First-principles data

Within rev-vdW-DF2, Se2Zr (#164) (at 3 gigapascals) is found to have an average DOS within approximately ±0.2 eV of the Fermi level of 0.115 states/eV per atom.